[r2SCAN+U+rVV10] Fe3O3(OH)3·H2O in No. 19: shear modulus = 58 GPa, Young's modulus = 147 GPa
[r2SCAN+rVV10] V4Sb5 in No. 51: net magnetic moment = 0.00 μB per atom
[r²SCAN] YGe3N3 in No. 162: net magnetic moment = 0.00 μB per atom
[r2SCAN+rVV10] RuIrTeO6 in P21: formation energy = -1.09 eV per atom
[r²SCAN] Cu4Si3 in No. 119: net magnetic moment = 0.00 μB per atom
[r²SCAN] V6ZnSn in No. 123: formation energy = -0.09 eV per atom
[r²SCAN] GdFe3B2 in P6/mmm: shear modulus = 81 GPa, Young's modulus = 208 GPa
[r²SCAN] U4Co3Ni in No. 146: volume = 15.5 Å³ per atom
[r2SCAN+rVV10] MgGaAt5 in No. 11: volume = 40.6 Å³ per atom
[RPBE against the same mixture relaxed again] Ta2Ni3CuGa2 in No. 224, compare: mixture: energy in RPBE above the mixture of its competing phases = 65 meV per atom
[PBEsol+DMFT at 600 K with a fixed double counting, paramagnetic] NbFe4Ru2Al5 in P2/m, double counting: fixed, bands: pbesol, kelvin: 600: paramagnet's gap by DMFT = 0.0 eV, mass enhancement by DMFT = 2.10, electronic heat capacity coefficient γ by DMFT, per formula unit = 68.3 mJ/(mol K²), paramagnet's largest lasting local moment along one axis by DMFT = 0.84 μB, largest instantaneous local moment along one axis by DMFT = 1.88 μB
[AFQMC on cohesion (with the RPA's size correction)] Mg2Sc3ZrON5 in Pm: cohesive energy by AFQMC = 6.06 eV per atom, share of the cohesive energy that comes from correlation = 38 %
[r²SCAN] La2GdScRuI5 in No. 1: largest atomic moment = 7.24 μB, magnetisation = 0.00 T, lead of parallel spins over the best other order = -10 meV per magnetic atom
[r²SCAN] W3Pb in No. 11: net magnetic moment = 0.00 μB per atom
[r²SCAN] LaCu2Au4 in No. 14: formation energy = -0.46 eV per atom
[r²SCAN] CaBe(CO3)2 in C2221: calculated band gap = 5.97 eV
[HSEsol] Cu3Al20Sb21 in No. 143: formation energy = -0.20 eV per atom
[r2SCAN+rVV10] Bi4TeS5 in No. 31: volume = 26.8 Å³ per atom
[r²SCAN] RaSnWO6 in No. 14: net magnetic moment = 0.00 μB per atom
[r²SCAN] Ba2NiGe2P5 in C2/m: density = 4.57 g/cm³, cohesive energy = 3.92 eV/atom, states at Fermi level = 0.254 per eV per atom
[r2SCAN+rVV10] Gd2SnO4 in No. 62: calculated band gap = 2.79 eV
[r2SCAN+rVV10] Ag2ZnSb in P21/c: density = 8.08 g/cm³, energy above competing phases = 81 meV/atom, cohesive energy = 2.66 eV/atom, states at Fermi level = 0.20 per eV per atom
[G0W0@HSE06 with spin-orbit coupling] BaSr2PbO in No. 123, start: HSE06: margin of the class by G0W0 = 0.01 eV
[PBEsol] Ti2Co2NiCuIn2 in No. 129 (remark: the magnetic order is undecided): net magnetic moment = 0.23 μB per atom